[HSE06 on r2SCAN geometries] amorphous oxide with a metal composition of In:Ga:Zn = 2:3:1, O atom (bonded to 1 In and 2 Ga; 2.79 Å from the defect) at an O vacancy holding two H (charge 0; as two H on metals; the missing O was bonded to 1 In, 2 Ga and 1 Zn; nearest metals Ga at 2.0 Å, Ga at 2.2 Å, In at 2.3 Å, Zn at 2.8 Å and Ga at 3.4 Å) (remark: such values missed their lab check; a learned potential made the glass): ¹⁷O quadrupole coupling constant (C_Q) = 6.38 MHz
[rev-vdW-DF2] bond-breaking step CH3CH2OH* → CH2CH2OH* + hydrogen adatom on molybdenum (110) with a preadsorbed (CH3)3CN density of 2.9 nm⁻², 1.75 nm² of surface per periodic cell (remark: not checked against measurements): reaction energy with each species adsorbed separately = -0.32 eV
[r2SCAN-D4/SMD//B3LYP-D4] OH⁻-induced splitting of the Si–N bond of the water-solvated silicon nitride cluster SiF3-NHSiH3, 4 extra explicit H2O, [etchant] = 1 M, associative pathway (remark: this method missed its lab check; the change with temperature is unreliable; ωB97M-V's Si-N barriers are far below those from measured etch rates): log10 of the reaction rate per bond in 1/s from the Eyring equation at 80 °C with 1 M etchant = 6.1
[r2SCAN-D4//ωB97X-D3(BJ)] pre-reaction complex of the gas-phase protolysis Al(CH3)2Cl + HN(CH3)2 → Al(N(CH3)2)(CH3)Cl + CH4, spin singlet (remark: not checked against measurements): relative enthalpy at 298 K (vs. separated reactants) = -135.4 kJ/mol
[r2SCAN on HSE06 geometries] germanium, nearest-neighbor N_{Ge}–C_{Ge} pair, at the measured lattice, charge -2, spin 1/2, about C1 symmetry, nucleus: N with 1 C at 1.24 Å and 1 Ge at 1.86 Å, part of the defect, 4.2 Å from the atom with the most spin (remark: probably depends on the cell's size; the sign means little, as η is near 1): ¹⁴N nuclear quadrupole coupling constant = -3.29 MHz
[r2SCAN+rVV10] Q³ α-cristobalite SiO2(101) surface (4.9 SiOH nm⁻²), band of the Si-O stretch of OH bonded to Hf and Si (one mode per cell) at the reacting site after the step O-HfI3* + H → O-HfI2* + HI (earlier: HfI4 binds at O-H and loses I as HI), cell covering 1.6 square nanometres (remark: the product may have lower forms): mean internuclear distance r of the bonds taking part in the stretch = 1.682 angstrom, bond-projected interatomic force constant in Cartesian coordinates = 17.7 eV/Å²
[HSE06] wurtzite AlN (P63mc), Hf on Al's site next to Zr on Al's site, in its lowest form at each charge (remark: not checked against measurements): ΔE_form at ε_vol = -1.5% (hydrostatic), q = -1, E_F at VBM = 370 meV, ΔE_form at ε_vol = +1.5% (hydrostatic), q = -1, E_F at VBM = -362 meV, change in defect formation energy at -2% biaxial strain in the (001) plane for charge state -1, with the Fermi level at the VBM = 1277 meV, change in defect formation energy at +2% biaxial strain in the (001) plane for charge state -1, with the Fermi level at the VBM = -1252 meV, formation energy at -1% strain under [100] uniaxial stress relative to the unstrained crystal, charge state -1, energetically most favourable orientation, Fermi level at the valence band maximum = 211 meV, formation energy at +1% strain under [100] uniaxial stress relative to the unstrained crystal, charge state -1, energetically most favourable orientation, Fermi level at the valence band maximum = -260 meV
[HSE06-D3(BJ) on r2SCAN+rVV10 geometries] one Br atom interacting with a free-standing 1H-MoS2 monolayer containing one V_S on its top face (remark: barely checked against measurements): energy released on binding the free atom at its most stable site = 3.15 eV, ΔE relative to ½ Br2, deepest site = -2.00 eV, ΔE vs a pristine-sheet adatom (deepest site) = -2.42 eV
[optB88-vdW on rev-vdW-DF2 geometries] bare (111)-oriented silver surface, ordered monolayer of the sulfonic acid C6H6O3S (R-SO3H → RSO3* + ½ H2, R = phenyl), molecules packed at 4.63 per nm², 2 to a cell (remark: this kind of calculation missed its lab check; such changes were mostly too negative; noisy by about 0.05 eV): work function change upon coating = -1.09 eV
[RPBE//rev-vdW-DF2] the reaction HCHO* → HCO* + H* on Ir(111) precovered with 3.1 acac per nm², 1.61 nm² cell, acac: acetylacetonate (remark: the layer has a lower arrangement that the search missed; the layer rearranges into a higher form than its reference, and a lower one may exist; the search may have missed a lower arrangement of the layer; the saddle is mainly another motion than the bond's breaking; the clean surface's cell may differ in width; the clean surface's value is doubtful): transition-state destabilisation relative to the clean surface, both energies referenced to the gas (positive = less stable) = 0.50 eV
[HSE06 on r2SCAN geometries] amorphous Ga-Zn oxide (Ga:Zn = 1:1), O atom (of a hydroxyl; neighbours Ga at 1.88 Å (which has 4 O), Ga at 1.90 Å (4 O); H at 1.003 Å; 1.0 Å from the defect) at interstitial H (charge +1; as a hydroxyl; nearest metals Ga at 2.4 Å, Ga at 2.5 Å, Zn at 2.8 Å, Zn at 2.8 Å and Ga at 3.0 Å) (remark: such values missed their lab check; a learned potential made the glass): ¹⁷O quadrupole coupling constant (C_Q) = 7.57 MHz, electric-field-gradient (EFG) asymmetry η = 0.33
[RPBE//rev-vdW-DF2] SiHCl2 adsorbed on Si-terminated C54-TiSi2(111) precovered with 10.3 CH3 per nm², 1.36 nm² cell (remark: the same calculation in rev-vdW-DF2 missed its lab check on clean surfaces; the surface itself rearranges; includes a transfer of charge that depends on the cell, and is probably overstated; the layer has a lower arrangement that the search missed; may include a further rebuilding of the surface): formation energy relative to HCl(g), SiH4(g) and H2(g) = 0.12 eV
[r2SCAN+rVV10] amorphous MgSiO3, reaction Si-O + H2 → Si-H + H-O of one molecule with one Si-O bond, at one 1.56 Å bond picked for a low transition state, with the attacked Si bonded to 4 O, and the leaving O to 1 Si and 1 Mg at an angle of 144° to the bond (remark: barely checked against measurements; a learned potential made the glass; probably about 0.2 eV too low, to judge by coupled cluster on molecules; the search is unsure in glasses with a metal; includes the molecule's move from another atom, where it may react more easily; the attacked bond doesn't fully break): activation energy E_a from the lowest-energy pre-reaction state at the bond = 1.79 eV
[HSE06 on r2SCAN geometries] SiGe (space group F-43m) doped with 3.7×10²⁰ cm⁻³ Se occupying 1.56% of the Si sublattice, ordered alloy, periodic dopants (q = 0, site sym. -43m), undoped r2SCAN cell, w/o SOC (remark: not checked against measurements; its carriers are neither clearly free nor bound): calculated gap between occupied and unoccupied bands of the doped supercell at the sampled k-points = 0.177 eV
[HISS] H interstitial in amorphous In-Al-Zn-O (In:Al:Zn = 3:1:2), N = 154 atoms, sample 3, E_F − E_CBM = 0, with respect to ½H2 (remark: a learned potential made the glass; not checked against measurements): formation energy at the most stable site in charge state +1 = -0.98 eV, formation energy at the most stable site in charge state -1 (hydride only at charge -1) = 0.35 eV, formation energy of a hydroxyl with two nearby trapped electrons at the most stable site in charge state -1 = -0.08 eV
[r2SCAN with HSE06 band edges] AlInP2 (No. 115), Re_{Al}: ZPL energy for electron capture by the +1 charge state = 1.49 eV, reorganization energy for electron capture by the q = +1 defect = 0.11 eV, emission linewidth at room temperature for electron capture by the +1 charge state = 0.18 eV